DFT results

bare Ru(0001), reaction Hf(OiPr)4 → C12H27HfO4* + H* (by C-H scission; Hf(OiPr)4 = tetraisopropoxohafnium) at a full inhibitor layer of aniline (bound by aniline → C6H6N* + ½ H2; 1.9 per nm²), less one molecule per cell,, 1.57 nm² cell by r2SCAN+rVV10 → q_Bader of the reacting Ru atom at the transition state 0.06 e, q_Bader of the reacting C atom at the transition state 0.45 e, q_Bader of the reacting H atom at the transition state -0.06 e